the reaction AlH(Cp)* → Al(Cp)* + H* on Al-terminated RuAl(100) / r2SCAN+rVV10//rev-vdW-DF2 (remark: this method puts whole depositions too far uphill) / reaction energy (each species adsorbed separately): 0.91 eV
gas-phase dissociation Sn(NHMe)(NEtMe)⁺ → Sn(NEtMe) + NHMe⁺ (rearranged) / ωB97M-V//ωB97X-D3(BJ) (remark: not checked against measurements) / dissociation energy at 0 K: 1.69 eV